MoNdN3 (space group No. 161) was studied in hybrid DFT (HSE06) (remark: 4f levels left out), where its computed band-gap energy equals 2.00 eV.